DFT results

r2SCAN meta-GGA gives a complex of an oxygen substitutional on arsenic and hydrogen in an interstitial position (O_As–H_i) in AlAs (charge +2, Cs symmetry, local vibrational mode: the 5th highest of 7) a share of the mode's kinetic energy (on an Al 1.93 Å from the defect's O, the higher in share of 2 such) of 0.28, a share of the mode's kinetic energy (on an Al 1.93 Å from the defect's O, the lower in share of 2 such) of 0.28, a share of the mode's kinetic energy (on the defect's O) of 0.26, a share of the mode's kinetic energy (on the defect's H) of 0.03 and an angle of the motion from a ⟨100⟩ direction (for the defect's O) of 23 degrees.

r2SCAN meta-GGA predicts that a complex of an oxygen substitutional on fluorine and a fluorine-site vacancy (OF–VF) in CaF2 [Fm-3m, no. 225] (charge -1, C2v symmetry, local vibrational mode: the highest of 3) has a share of the mode's kinetic energy (on the defect's O) of 0.71, a share of the mode's kinetic energy (on a Ca 2.21 Å from the defect's O, the higher in share of 2 such) of 0.04, a share of the mode's kinetic energy (on a Ca 2.21 Å from the defect's O, the lower in share of 2 such) of 0.04 and an angle of the motion from a ⟨110⟩ direction (for the defect's O) of 1 degrees.

r2SCAN meta-GGA predicts that Al on Ge's site next to P on Ge's site in diamond-cubic Ge [Fd-3m] (at the measured lattice, charge 0, C3v symmetry, local vibrational mode: the 3rd highest of 3, 2-fold degenerate) has a share of the mode's kinetic energy (on the defect's P) of 0.73, a share of the mode's kinetic energy (on a Ge 2.41 Å from the defect's P, the highest in share of 3 such) of 0.06, a share of the mode's kinetic energy (on a Ge 2.41 Å from the defect's P, the 2nd highest in share of 3 such) of 0.06, a share of the mode's kinetic energy (on a Ge 2.41 Å from the defect's P, the 3rd highest in share of 3 such) of 0.06 and a share of the mode's kinetic energy (on the defect's Al) of 0.03.

r2SCAN meta-GGA gives a complex of a fluorine substitutional on oxygen and a silicon substitutional on germanium (FO–SiGe) in hexagonal GeO2 (charge +1, C1 symmetry, local vibrational mode: the 3rd highest of 9) (remark: may lie within the host's longitudinal optical band) a share of the mode's kinetic energy (on an O 1.62 Å from the defect's Si, the highest in share of 3 such) of 0.40, a share of the mode's kinetic energy (on an O 1.62 Å from the defect's Si, the 2nd highest in share of 3 such) of 0.23, a share of the mode's kinetic energy (on an O 1.62 Å from the defect's Si, the 3rd highest in share of 3 such) of 0.17 and a share of the mode's kinetic energy (on the defect's Si) of 0.12.

r2SCAN meta-GGA predicts that Si on La's site next to interstitial H in hexagonal La2O3 [P-3m1] (charge +2, C1 but nearly Cs symmetry, local vibrational mode: the 7th highest of 7, a bend or wag of H across its bond to O) (remark: may depend on the cell's size and k-points) has a share of the mode's kinetic energy (on the defect's H) of 0.85, a share of the mode's kinetic energy (on an O 1.65 Å from the defect's Si, the higher in share of 2 such) of 0.04, a share of the mode's kinetic energy (on an O 1.65 Å from the defect's Si, the lower in share of 2 such) of 0.04, a share of the mode's kinetic energy (on an O 0.97 Å from the defect's H) of 0.03 and an angle of the motion from the c axis (for the defect's H) of 87 degrees.

r2SCAN meta-GGA gives a complex of a beryllium substitutional on gallium and a silicon substitutional on gallium (BeGa–SiGa) in GaAs (charge 0, Cs symmetry, local vibrational mode: the 3rd highest of 6) a share of the mode's kinetic energy (on the defect's Be) of 0.92, a share of the mode's kinetic energy (on an As 2.34 Å from the defect's Be) of 0.03, a share of the mode's kinetic energy (on an As 2.31 Å from the defect's Be) of 0.02 and an angle of the motion from a ⟨110⟩ direction (for the defect's Be) of 17 degrees.

r2SCAN meta-GGA gives Ag on Zn's site next to Al on Zn's site in wurtzite ZnO [P63mc] (charge 0, C1 symmetry, local vibrational mode: the 6th highest of 8, in a phonon gap) a share of the mode's kinetic energy (on the defect's Al) of 0.27, a share of the mode's kinetic energy (on an O 1.79 Å from the defect's Al, the higher in share of 2 such) of 0.11, a share of the mode's kinetic energy (on an O 1.75 Å from the defect's Al) of 0.09, a share of the mode's kinetic energy (on an O 1.79 Å from the defect's Al, the lower in share of 2 such) of 0.07, a share of the mode's kinetic energy (on an O 1.80 Å from the defect's Al) of 0.06 and a share of the mode's kinetic energy (on a nearby Zn) of 0.06.

r2SCAN meta-GGA gives a complex of an aluminum substitutional on yttrium and a nitrogen substitutional on oxygen (AlY–NO) in bixbyite Y2O3 (charge +4, C1 symmetry, local vibrational mode: the 4th highest of 6, mainly a stretch of O-Al) a share of the mode's kinetic energy (on an O 1.75 Å from the defect's Al) of 0.49, a share of the mode's kinetic energy (on an O 1.73 Å from the defect's Al) of 0.23, a share of the mode's kinetic energy (on the defect's Al) of 0.21 and an angle of the motion from a ⟨111⟩ direction (for the defect's Al) of 15 degrees.

r2SCAN meta-GGA predicts that Ag on Cd's site next to P on Te's site in zinc-blende CdTe [F-43m] (charge +2, Cs symmetry, local vibrational mode: the 2nd highest of 4) (remark: the structure may be metastable in r2SCAN) has a share of the mode's kinetic energy (on the defect's P) of 0.86, a share of the mode's kinetic energy (on a Te 2.58 Å from the defect's P, the higher in share of 2 such) of 0.07, a share of the mode's kinetic energy (on a Te 2.58 Å from the defect's P, the lower in share of 2 such) of 0.07 and an angle of the motion from a ⟨110⟩ direction (for the defect's P) of 0 degrees.

r2SCAN meta-GGA predicts that O on Se's site next to a vacancy of W in 2H-WSe2 [P63/mmc] (2H polytype, at the measured lattice, charge -1, Cs symmetry, local vibrational mode: the 2nd highest of 4, an asymmetric W-O-W stretch) (remark: the ground state's spin is unsure) has a share of the mode's kinetic energy (on the defect's O) of 0.95 and an angle of the motion from the c axis (for the defect's O) of 89 degrees.

r2SCAN meta-GGA gives a complex of a silicon substitutional on gallium and a zinc substitutional on gallium (SiGa–ZnGa) in beta-Ga2O3 [C2/m, no. 12] (charge +1, at a 4-fold site of Ga, C1 symmetry, local vibrational mode: the 4th highest of 4, mostly of atoms other than the defect's Si) (remark: may lie within the host's longitudinal optical band) a share of the mode's kinetic energy (on an O 1.67 Å from the defect's Si) of 0.43, a share of the mode's kinetic energy (on an O 1.65 Å from the defect's Si) of 0.20, a share of the mode's kinetic energy (on an O 1.66 Å from the defect's Si) of 0.10, a share of the mode's kinetic energy (on the defect's Si) of 0.07 and a share of the mode's kinetic energy (on an O 1.62 Å from the defect's Si) of 0.07.

r2SCAN meta-GGA predicts that a complex of a phosphorus substitutional on nitrogen and fluorine in an interstitial position (P_N–F_i) in GaN (charge -1, Cs symmetry, local vibrational mode: the highest of 9, mostly of atoms other than the defect's F) (remark: the structure may be metastable in r2SCAN) has a share of the mode's kinetic energy (on an N 2.34 Å from the defect's F) of 0.46, a share of the mode's kinetic energy (on an N 2.33 Å from the defect's F) of 0.41 and a share of the mode's kinetic energy (on the defect's F) of 0.03.

r2SCAN meta-GGA gives a complex of a carbon substitutional on oxygen and a gallium substitutional on hafnium (CO–GaHf) in ordered Hf0.5Zr0.5O2 [Pc, no. 7] (polar orthorhombic phase, Hf and Zr in alternate (001) planes, charge +3, at a 3-fold site of O, C1 symmetry, local vibrational mode: the 4th highest of 4) (remark: the structure may be metastable in r2SCAN; may lie within the host's longitudinal optical band) a share of the mode's kinetic energy (on an O 1.44 Å from the defect's C) of 0.45, a share of the mode's kinetic energy (on an O 1.43 Å from the defect's C) of 0.19, a share of the mode's kinetic energy (on an O 1.40 Å from the defect's C) of 0.16 and a share of the mode's kinetic energy (on the defect's C) of 0.13.

r2SCAN meta-GGA predicts that N on O's site next to a vacancy of Sc in cubic Sc2O3 [Ia-3] (charge +1, C1 symmetry, local vibrational mode: the highest of 2) has a share of the mode's kinetic energy (on the defect's N) of 0.55, a share of the mode's kinetic energy (on an O 1.37 Å from the defect's N) of 0.25, a share of the mode's kinetic energy (on an O 1.38 Å from the defect's N) of 0.20 and an angle of the motion from a ⟨111⟩ direction (for the defect's N) of 3 degrees.

r2SCAN meta-GGA gives a complex of a magnesium substitutional on silicon and a titanium substitutional on silicon (MgSi–TiSi) in 4H-SiC (4H polytype, charge 0, C1 symmetry, local vibrational mode: the 4th highest of 4, mostly of atoms other than the defect's Mg, in a phonon gap) (remark: the ground state's spin is unsure) a share of the mode's kinetic energy (on a C 2.12 Å from the defect's Mg, the highest in share of 3 such) of 0.43, a share of the mode's kinetic energy (on a C 2.12 Å from the defect's Mg, the 2nd highest in share of 3 such) of 0.07, a share of the mode's kinetic energy (on a nearby Si) of 0.07, a share of the mode's kinetic energy (on the defect's Mg) of 0.02 and a share of the mode's kinetic energy (on a C 2.12 Å from the defect's Mg, the 3rd highest in share of 3 such) of 0.02.

r2SCAN meta-GGA gives a complex of a silicon antisite on the hafnium site and a silicon antisite on the hafnium site (SiHf–SiHf) in hafnon (HfSiO4) (charge +3, C1 symmetry, local vibrational mode: the 4th highest of 4 found about its light atoms, in a phonon gap) (remark: further local modes may be missing; may lie within the host's longitudinal optical band) a share of the mode's kinetic energy (on a nearby Si) of 0.24, a share of the mode's kinetic energy (on one of the defect's two Si) of 0.21, a share of the mode's kinetic energy (on an O 1.61 Å from the defect's Si) of 0.16, a share of the mode's kinetic energy (on an O 1.72 Å from the defect's Si) of 0.07, a share of the mode's kinetic energy (on an O 1.64 Å from the defect's Si) of 0.04 and a share of the mode's kinetic energy (on an O 1.60 Å from the defect's Si) of 0.03.

r2SCAN meta-GGA predicts that a complex of a magnesium substitutional on indium and a silicon substitutional on indium (MgIn–SiIn) in c-In2O3 (charge 0, C1 symmetry, local vibrational mode: the 5th highest of 6 found about its light atoms, mostly of atoms other than the defect's Si and Mg, in a phonon gap) (remark: the structure may be metastable in r2SCAN; further local modes may be missing; may lie within the host's longitudinal optical band) has a share of the mode's kinetic energy (on an O 1.69 Å from the defect's Si, the higher in share of 2 such) of 0.04, a share of the mode's kinetic energy (on an O 1.69 Å from the defect's Si, the lower in share of 2 such) of 0.03 and a share of the mode's kinetic energy (on an O 2.15 Å from the defect's Mg) of 0.03.

r2SCAN meta-GGA predicts that Ge on Zr's site next to interstitial O in monoclinic ZrO2 [P21/c] (charge +2, at a 3-fold site of O, C1 symmetry, local vibrational mode: the highest of 2, mainly a stretch of O-O) has a share of the mode's kinetic energy (on an O 1.47 Å from the defect's O) of 0.52 and a share of the mode's kinetic energy (on the defect's O with the shorter distance to its nearest O) of 0.47.

r2SCAN meta-GGA gives a complex of a magnesium substitutional on indium and a phosphorus antisite on the indium site (MgIn–PIn) in InP (charge -1, C1 symmetry, local vibrational mode: the 7th highest of 14 found about its light atoms, mostly of atoms other than the defect's P and Mg, in a phonon gap) (remark: further local modes may be missing) a share of the mode's kinetic energy (on a P 2.23 Å from the defect's P) of 0.30, a share of the mode's kinetic energy (on a P 2.28 Å from the defect's P) of 0.26, a share of the mode's kinetic energy (on a P 2.26 Å from the defect's P) of 0.06, a share of the mode's kinetic energy (on a P 2.56 Å from the defect's Mg) of 0.05, a share of the mode's kinetic energy (on a P 2.51 Å from the defect's Mg, the higher in share of 2 such) of 0.04 and a share of the mode's kinetic energy (on a P 2.51 Å from the defect's Mg, the lower in share of 2 such) of 0.04.

r2SCAN meta-GGA gives O on P's site next to O on P's site in zinc-blende GaP [F-43m] (charge +2, C2v symmetry, local vibrational mode: the 3rd highest of 6 found about its light atoms, shared by the defect's O and O) (remark: may lie within the host's longitudinal optical band) a share of the mode's kinetic energy (on one of the defect's two O) of 0.40, a share of the mode's kinetic energy (on the other of the defect's two O) of 0.40, a share of the mode's kinetic energy (on a Ga 1.99 Å from the defect's O) of 0.04 and an angle of the motion from a ⟨111⟩ direction (for one of the defect's two O) of 17 degrees.

r2SCAN meta-GGA predicts that a complex of a boron substitutional on magnesium and a titanium substitutional on magnesium (BMg–TiMg) in MgO (charge +1, C1 symmetry, local vibrational mode: the highest of 4, mainly a stretch of O-B) has a share of the mode's kinetic energy (on the defect's B) of 0.74, a share of the mode's kinetic energy (on an O 1.39 Å from the defect's B) of 0.18, a share of the mode's kinetic energy (on an O 1.41 Å from the defect's B, the higher in share of 2 such) of 0.03, a share of the mode's kinetic energy (on an O 1.41 Å from the defect's B, the lower in share of 2 such) of 0.03 and an angle of the motion from a ⟨111⟩ direction (for the defect's B) of 19 degrees.

r2SCAN meta-GGA gives a complex of a boron substitutional on germanium and an antimony substitutional on silicon (BGe–SbSi) in zinc-blende Si0.5Ge0.5 (an ordered alloy, charge 0, C3v symmetry, local vibrational mode: the highest of 3, 2-fold degenerate) a share of the mode's kinetic energy (on the defect's B) of 0.81, a share of the mode's kinetic energy (on a Si 2.09 Å from the defect's B, the highest in share of 3 such) of 0.06, a share of the mode's kinetic energy (on a Si 2.09 Å from the defect's B, the 2nd highest in share of 3 such) of 0.06 and a share of the mode's kinetic energy (on a Si 2.09 Å from the defect's B, the 3rd highest in share of 3 such) of 0.06.

r2SCAN meta-GGA gives a complex of a niobium substitutional on hafnium and a silicon substitutional on hafnium (NbHf–SiHf) in baddeleyite-type HfO2 (charge 0, C1 symmetry, local vibrational mode: the 2nd highest of 2, mainly a stretch of O-Si) (remark: may lie within the host's longitudinal optical band) a share of the mode's kinetic energy (on an O 1.66 Å from the defect's Si) of 0.59, a share of the mode's kinetic energy (on the defect's Si) of 0.24 and a share of the mode's kinetic energy (on an O 1.71 Å from the defect's Si) of 0.04.

r2SCAN meta-GGA predicts that a nitrogen substitutional on tellurium (NTe) in ZnTe (charge -1, Td symmetry, local vibrational mode: the highest of 2, 3-fold degenerate) has a share of the mode's kinetic energy (on the defect's N) of 0.92.